DFT results

- Cd1 Mg1 O4 Zn2 (Cmmm), under +1.5% shear between [010] and [001]: N12 calculated band gap Eg 1.30 eV
- Ag1 Au2 Ba1 Ga1 (I-4m2): GGA-PBEsol product of resistivity and electron mean free path in the ab plane 13.21 10⁻¹⁶ Ω m², ρλ figure of merit for c-axis transport 24.70 10⁻¹⁶ Ω m², Poisson's ratio νH in the Hill approximation 0.419, aggregate compressional wave velocity VP 2.924 km s⁻¹, transverse sound velocity vt of the polycrystalline aggregate 1.094 km s⁻¹, θD from the mean sound velocity 129.9 K